We ran SCAN on BeZn₂Te₃(11-20) [P3m1, trigonal] (8.4 Å thick film) and found that its electron affinity is 3.15 eV.
When Sr₄Bi₂O(100) [I4mm, tetragonal] (5.0 Å thick film) is calculated with PBEsol, the electron affinity is 1.95 eV.